Computed values

| compound | case | theory | remark | result |
|---|---|---|---|---|
| a-In–Ga–Zn–O with cation ratio In:Ga:Zn = 1:2:1 | In atom (neighbours O at 2.06, 2.09, 2.12, 2.17 and 2.37 Å; nearest metal Zn at 2.86 Å; 3.92 Å from the defect) at an O vacancy (charge +2; the missing O was bonded to 1 In and 2 Ga; nearest metals In at 1.8 Å, Ga at 1.9 Å, Ga at 2.2 Å, Ga at 3.5 Å and Zn at 3.7 Å) | r2SCAN meta-GGA | such values missed their lab check, which had only other elements; a learned potential made the glass; includes a lasting rearrangement of the glass | indium-115 quadrupolar coupling C_Q 233 MHz; η (EFG) 0.39 |
| amorphous In2O3 | In atom (bonded to 5 O; 3.46 Å from the defect) at an O vacancy holding two H (charge +2; as one H on metal and a hydroxyl; the missing O was bonded to 4 In; nearest metals In at 2.0 Å, In at 2.1 Å, In at 2.7 Å, In at 2.8 Å and In at 3.8 Å) | LAK on r2SCAN geometries | such values missed their lab check, which had only other elements; a learned potential made the glass; the sign means little, as η is near 1 | indium-115 quadrupolar coupling C_Q 184 MHz |
| InGaZnO4 in a low-density amorphous state at 4.75 g/cm³ | In atom (bonded to 5 O at 2.04 to 2.36 Å), defect-free quenched configuration #1 | LAK on r2SCAN geometries | such values missed their lab check, which had only other elements; a learned potential made the glass | indium-115 quadrupolar coupling C_Q 255 MHz |
| amorphous In-Zn oxide (In:Zn = 1:1) | In atom (bonded to 6 O at 2.12 to 2.28 Å), defect-free, quenched sample 4 | r2SCAN meta-GGA | such values missed their lab check, which had only other elements; a learned potential made the glass | indium-115 quadrupolar coupling C_Q 149 MHz; η (EFG) 0.56 |
| a-In–Ga–Zn–O with cation ratio In:Ga:Zn = 10:1:1 | In atom (with a share of the trapped electrons; neighbours O at 2.16, 2.23, 2.33 and 2.64 Å; nearest metal In at 3.03 Å; 3.27 Å from the defect) at an O vacancy holding one H (charge -1; as H on metal; the missing O was bonded to 2 In and 1 Ga; nearest metals Ga at 2.0 Å, In at 2.7 Å, In at 3.0 Å, In at 3.1 Å and In at 3.4 Å) | HSE06 on r2SCAN geometries | such values missed their lab check, which had only other elements; a learned potential made the glass; it may ionize in a larger cell; metals trap two of the electrons, and in HSE06 such forms are almost never as stable as charge +1; includes a lasting rearrangement of the glass | indium-115 quadrupolar coupling C_Q -200 MHz; η (EFG) 0.36 |
| indium zinc oxide (amorphous, 2 In per 1 Zn) | In atom (bonded to 5 O; 3.84 Å from the defect) at an O vacancy holding one H (charge -1; as H on metal; the missing O was bonded to 3 In and 1 Zn; nearest metals In at 1.8 Å, In at 2.0 Å, Zn at 2.1 Å, In at 3.2 Å and In at 3.4 Å) | LAK on r2SCAN geometries | such values missed their lab check, which had only other elements; a learned potential made the glass; it may ionize in a larger cell; metals trap two of the electrons, and in HSE06 such forms are almost never as stable as charge +1; includes a lasting rearrangement of the glass | indium-115 quadrupolar coupling C_Q 165 MHz |
| amorphous In-Ga-Zn oxide (In:Ga:Zn = 4:1:1) | In atom (bonded to 5 O; 3.70 Å from the defect) at interstitial H (charge -1; as a hydroxyl; nearest metals Ga at 2.5 Å, In at 2.6 Å, In at 2.7 Å, Ga at 2.8 Å and In at 3.1 Å) | LAK on r2SCAN geometries | such values missed their lab check, which had only other elements; a learned potential made the glass; metals trap two of the electrons, and in HSE06 such forms are almost never as stable as charge +1; includes a lasting rearrangement of the glass | indium-115 quadrupolar coupling C_Q 359 MHz |
| a-In–Ga–Zn–O with cation ratio In:Ga:Zn = 2:1:1 | In atom (bonded to 5 O; 2.60 Å from the defect) at interstitial H (charge -1; as H on metal; nearest metals Zn at 1.5 Å, Ga at 2.1 Å, In at 2.6 Å, In at 3.2 Å and Ga at 3.5 Å) | r2SCAN meta-GGA | such values missed their lab check, which had only other elements; a learned potential made the glass; usually not the lowest form at this charge | indium-115 quadrupolar coupling C_Q -231 MHz; η (EFG) 0.61 |
| a-In–Ga–Zn–O with cation ratio In:Ga:Zn = 4:2:3 | In atom (bonded to 5 O; to 6 O without the defect; 2.04 Å from the defect) at an O vacancy (charge +2; the missing O was bonded to 2 In, 1 Ga and 1 Zn; nearest metals In at 2.0 Å, Zn at 2.3 Å, Ga at 2.3 Å, In at 2.7 Å and In at 3.4 Å) | LAK on r2SCAN geometries | such values missed their lab check, which had only other elements; a learned potential made the glass; the structure isn't a minimum in HSE06 | indium-115 quadrupolar coupling C_Q 273 MHz |
| amorphous In-Ga oxide (In:Ga = 1:1) | In atom (bonded to 5 O at 2.04 to 2.16 Å) (the lower in coupling of 2 such), defect-free, quenched sample 4 | HSE06 on r2SCAN geometries | such values missed their lab check, which had only other elements; a learned potential made the glass; the sign means little, as η is near 1 | indium-115 quadrupolar coupling C_Q -189 MHz |
| amorphous In-Ga oxide (In:Ga = 3:1) | In atom (bonded to 5 O at 2.04 to 2.20 Å), defect-free, quenched sample 4 | r2SCAN with semicore states | such values missed their lab check, which had only other elements; a learned potential made the glass | indium-115 quadrupolar coupling C_Q -153 MHz |